Simulation summary

HSE06+D3 run on Sc2GaAlS6 (R3m) finished: calculated minimum direct band gap = 2.56 eV, calculated energy gap including spin-orbit interaction = 2.52 eV, ρ_calc = 3.09 g/cm3, E_hull (compound itself excluded from the hull) = 40 meV per atom
DFT-r2SCAN run on HfTaN3 (R3c) finished: calculated minimum direct band gap = 2.10 eV
r2SCAN+rVV10 run on Cu3AuI4 (P-43m) finished: calculated minimum direct band gap = 1.06 eV
DFT-HSE06 run on MgMo3Se4 (P-1) finished: calculated minimum direct band gap = 1.99 eV, calculated energy gap including spin-orbit interaction = 1.94 eV
DFT-HSE06 run on Na4SiO4 (P-42_1c) finished: calculated minimum direct band gap = 5.10 eV
DFT-r2SCAN run on BaC2O2N2 (R-3c) finished: calculated minimum direct band gap = 5.10 eV
DFT-HSE06 run on HfCl2 (P63/mmc) finished: calculated minimum direct band gap = 2.26 eV
DFT-HSE06 run on K2TiO2(O2) (C222_1) finished: calculated minimum direct band gap = 4.50 eV, ρ_calc = 3.04 g/cm3, E_hull (compound itself excluded from the hull) = 59 meV per atom
DFT-HSE06 run on DyICl2 (C2/m) (remark: 4f levels left out) finished: calculated minimum direct band gap = 4.59 eV, calculated energy gap including spin-orbit interaction = 4.20 eV
DFT-HSE06 run on BaTi3O7 (C2/c) finished: calculated minimum direct band gap = 4.13 eV, calculated energy gap including spin-orbit interaction = 4.13 eV
DFT-HSE06 run on Nb7VO20 (Immm) finished: calculated minimum direct band gap = 3.36 eV
DFT-HSE06 run on Gd2Mo3O12 (Ia-3d) finished: calculated minimum direct band gap = 5.52 eV
DFT-HSE06 run on La2SiF2 (P-3m1) finished: calculated minimum direct band gap = 0.80 eV, calculated energy gap including spin-orbit interaction = 0.48 eV
DFT-HSE06 run on KY2AgO5 (P4/mbm) finished: calculated minimum direct band gap = 2.06 eV
DFT-HSE06 run on Mg2HfTe4 (Cmmm) finished: calculated minimum direct band gap = 0.93 eV, calculated energy gap including spin-orbit interaction = 0.34 eV
r2SCAN+U run on Tl2W3O12 (C2/c) finished: calculated minimum direct band gap = 2.79 eV